ωB97M-V//r2SCAN+rVV10 run on H-terminated Ge(110), reaction GeH4(g) + H* → GeH3* + H2(g) (exchange with a surface group; the molecule's Ge atom gives one of its own H atoms to the leaving group, and takes the surface's) at a surface Ge atom, 1.36 nm² cell (remark: not checked against measurements) finished: energy of adsorption before reaction, with negative values for bound states = -0.17 eV, reaction energy with both reactants and products at infinite separation = -0.34 eV, ΔE_rxn from the separated reactants to the adsorbed products, prior to desorption = -0.39 eV, desorption energy of the gas-phase product = 0.05 eV
r2SCAN + T-matrix and Boltzmann transport run on zinc oxide, Bi-for-Zn substitution, charge +1, no free-carrier scattering, 1e20 defects/cm³ (remark: this method missed its lab check on dopants that give free carriers; the longest shear waves are probably too slow) finished: average defect scattering rate of 0.5 THz phonons from mass contrast alone = 0.065 ns⁻¹, average defect scattering rate of 1 THz phonons from mass contrast alone = 1.3 ns⁻¹
r2SCAN with spin–orbit coupling run on ZrPtAl (space group P-62c), r2SCAN structure finished: resistivity–mean free path product for transport along a, constant-λ approximation = 60.4 ×10⁻¹⁶ Ω m², ρ₀λ product along c (constant mean free path approximation) = 19.2 ×10⁻¹⁶ Ω m², ρλ product (constant mean free path, from the direction-averaged conductivity) = 35.3 ×10⁻¹⁶ Ω m²
TASK run on oxygen interstitial near the heterointerface of an amorphous SiO₂ film on amorphous InGaZnO₄, 2.9 Å into the amorphous InGaZnO4 from interface 2, bonded to 2 O + 1 Zn at charge +2, bonded to 1 In + 1 Si + 2 Zn at charge -2 (remark: one site in one model; a metastable level in HSE06; the glass itself may hold the carrier; includes a wider rearrangement of the stack; not converged with the cell's size; an unsure charge correction; its depth differs with its charge; the same calculation in HSE06 missed its lab check) finished: -1/-2 trap level above the valence band edge of amorphous InGaZnO₄ = 0.58 eV
ωB97X-D3(BJ) run on gaseous Mo(OAc)3, name: tris(acetato)molybdenum finished: ZPE = 4.247 eV
hybrid DFT (HSE06) run on low-density a-InGaZnO₄ model with ρ = 4.75 g·cm⁻³, O vacancy (charge +1; the missing O was bonded to 1 Ga and 2 Zn; nearest metals Ga at 1.8 Å, Zn at 2.6 Å, Zn at 2.8 Å, In at 3.0 Å and Ga at 3.7 Å) (remark: not checked against measurements; a learned potential made the glass) finished: energy above the average of the two neighbouring charge states (positive values indicate a form that is never stable) = 0.25 eV
rev-vdW-DF2 on r2SCAN+rVV10 geometries run on amorphous Si2N2O, reaction Si-N + H2O → Si-OH + H-N of one molecule with one Si-N bond, at one 1.75 Å bond picked as typical, with the attacked Si bonded to 4 N, and the leaving N to 3 Si at angles of 90° and 151° to the bond (remark: barely checked against measurements; a learned potential made the glass; probably about 0.2 eV too low, to judge by coupled cluster on molecules) finished: relative TS energy ΔE_TS (w.r.t. the gas-phase reactant and guest-free glass) = 2.60 eV
r2SCAN+rVV10//rev-vdW-DF2 run on H₂ on the Al/Ni-terminated (110) surface of NiAl at an initial Cl coverage of 7.5 atoms nm⁻², 0.94 nm² cell (remark: the same calculation in rev-vdW-DF2 missed its lab check on clean surfaces; it binds differently on the clean surface) finished: change in adsorption energy relative to the clean surface (positive = weaker binding) = -0.37 eV
r2SCAN-D4//ωB97X-D3(BJ) run on gas-phase dissociative ionization e⁻ + Co(C2Me2)(CO)(NO) → Co(C2Me2)(NO)⁺ + CO + 2 e⁻, C2Me2: 2-butyne (remark: not checked against measurements; a ground state's spin is unsure) finished: thermochemical onset at 0 K = 8.90 eV
HSE06 (relaxed in HSE06) run on H interstitial in amorphous In-Ga-O (In:Ga = 3:1), mean over samples, Fermi level at the conduction band minimum, against ½H2 (remark: a learned potential made the glass; not checked against measurements) finished: defect formation energy at the lowest-energy site, q = +1 = -1.31 eV, lowest formation energy over sites at charge -1, considering only hydride configurations at -1 = 0.98 eV
DFT-PBEsol run on intermetallic CuAl (space group C2/m), W-for-Cu substitution, the 4i Cu site whose nearest neighbor is Al at 2.49 Å, cell with β = 125° (remark: not checked against measurements) finished: formation energy relative to the most stable W site in the extreme Cu-rich limit, where a native defect has zero formation energy = 0.00 eV, formation energy relative to the most stable W site in the extreme Al-rich limit, where a native defect has zero formation energy = 0.00 eV, defect formation energy relative to the lowest-energy W site, with chemical potentials halfway between their extremes = 0.00 eV
rev-vdW-DF2 run on CH₃CH(CH₂)NC(CH₃)NC(CH₂)CH₂ adsorbate on Cu(111) finished: shortest C–Cu bond length between adsorbate and surface = 2.04 angstrom, shortest N–Cu bond length between adsorbate and surface = 1.95 angstrom, largest C-C bond length inside the adsorbate = 1.53 angstrom, length of the longest C-N bond within the adsorbed species = 1.47 angstrom